1. rhombohedral Au7 Nb6 (space group R-3m): HSE06 density of states N(E) averaged over approximately EF ± 0.4 eV 0.813 states/eV per atom
2. monoclinic ordered Co3Al2.5Ga1.5 (space group Pm), 75% unlike-species pairs, Pm ordering: r²SCAN+rVV10 density of states N(E) averaged over approximately EF ± 0.4 eV 0.667 states/eV per atom
3. hexagonal ordered Hf2Te0.5S0.5 (space group P-6m2), 50% unlike-species pairs, P-6m2 ordering: PBEsol density of states N(E) averaged over approximately EF ± 0.4 eV 0.443 states/eV per atom, ΔE relative to the P-6m2 ordered structure (0% unlike pairs) 47.20 meV atom⁻¹
4. rhombohedral Na1 O3 Ru1 (space group R-3c): r2SCAN (remark: not the ground state) density of states N(E) averaged over approximately EF ± 0.4 eV 0.420 states/eV per atom, spin polarisation in the vicinity of the Fermi level 39.74 %
5. tetragonal Al3 Ni2 Pt1 (space group P4/mmm), keeping the MnNi2Al3 lattice: r2SCAN density of states N(E) averaged over approximately EF ± 0.4 eV 0.394 states/eV per atom
6. TiMo3S2Te6 (space group P3m1): MS-PBEl density of states N(E) averaged over approximately EF ± 0.4 eV 0.281 states/eV per atom
7. orthorhombic ordered TaCoGe0.5Si0.5 (space group Pmc21): PBEsol density of states N(E) averaged over approximately EF ± 0.4 eV 0.492 states/eV per atom
8. PtFe15 (space group Pm-3m): r2SCAN density of states N(E) averaged over approximately EF ± 0.4 eV 0.657 states/eV per atom, spin polarisation in the vicinity of the Fermi level -59.19 %, largest atomic spin magnetic moment 2.814 Bohr magnetons
9. tetragonal Ni1 Pt1 W2 (space group P4/mmm): r2SCAN density of states N(E) averaged over approximately EF ± 0.4 eV 0.799 states/eV per atom, total energy with respect to the Pmmm-ordered phase 2.690 meV atom⁻¹
10. Sr4Hf3TiO11 (space group Pm): BEEF-vdW density of states N(E) averaged over approximately EF ± 0.4 eV 0.223 states/eV per atom
11. trigonal Cr2 Hf1 Mo3 N6 (space group P3m1): rSCAN density of states N(E) averaged over approximately EF ± 0.4 eV 0.557 states/eV per atom
12. orthorhombic Cu2 O5 Sr2 (space group Pbam), uniaxial strain ∥ [001]: -3%: mBEEF density of states N(E) averaged over approximately EF ± 0.4 eV 0.326 states/eV per atom
13. orthorhombic As3 B6 In1 N4 (space group Imm2), keeping the InB6N4P3 lattice: r2SCAN density of states N(E) averaged over approximately EF ± 0.4 eV 0.065 states/eV per atom
14. orthorhombic Mo1 Nb1 Si1 (space group Pnma), 10 GPa: r2SCAN density of states N(E) averaged over approximately EF ± 0.4 eV 0.614 states/eV per atom
15. IrWO4 (space group I41md), -1.6% uniaxial strain along [100]: PBEsol density of states N(E) averaged over approximately EF ± 0.4 eV 0.448 states/eV per atom, strain energy per atom 3.003 meV atom⁻¹, uniaxial stress (+ tensile, − compressive) -5.279 GPa
16. Pt5Cu2Al7 (space group Cmmm), -1.6% biaxial strain in the (001) plane: PBEsol density of states N(E) averaged over approximately EF ± 0.4 eV 0.246 states/eV per atom, direction-averaged in-plane stress σip (positive for tension) -2.873 GPa
17. tetragonal Ga2 Hf1 Pd9 (space group P4/mmm), keeping the HfPd9Sn2 lattice: BEEF-vdW density of states N(E) averaged over approximately EF ± 0.4 eV 0.690 states/eV per atom
18. MoO2 (space group Pbcn): LAK density of states N(E) averaged over approximately EF ± 0.4 eV 0.313 states/eV per atom
19. NbZrV2Se8 (space group P2/m), at 1 GPa: rev-vdW-DF2 density of states N(E) averaged over approximately EF ± 0.4 eV 0.631 states/eV per atom, spin polarisation in the vicinity of the Fermi level 24.05 %, largest atomic spin magnetic moment 0.927 Bohr magnetons
20. hexagonal Al1 Co3 U2 (space group P63/mmc): PBEsol+SOC density of states N(E) averaged over approximately EF ± 0.4 eV 1.661 states/eV per atom
21. orthorhombic Al1 Pt2 (space group Pnma), biaxial ε∥ = +2.4%, (010) plane: rSCAN density of states N(E) averaged over approximately EF ± 0.4 eV 0.350 states/eV per atom
22. WReS2Te2 (space group Cm), at 6 GPa: HSE06+D3(BJ) density of states N(E) averaged over approximately EF ± 0.4 eV 0.122 states/eV per atom
23. hexagonal Hf1 Mo1 Se1 Te3 (space group P-6m2): rev-vdW-DF2 density of states N(E) averaged over approximately EF ± 0.4 eV 0.404 states/eV per atom
24. monoclinic Ir1 Rh8 Ru1 V2 (space group C2/m), under +3.6% shear between [100] and [010]: PBEsol density of states N(E) averaged over approximately EF ± 0.4 eV 0.927 states/eV per atom, strain energy per atom 12.33 meV atom⁻¹, shearing stress 8.264 GPa